At the HSE06 level, scandium zirconium sulfide (ScZrS) (P4/nmm) shows a formation enthalpy of -1.30 eV atom⁻¹.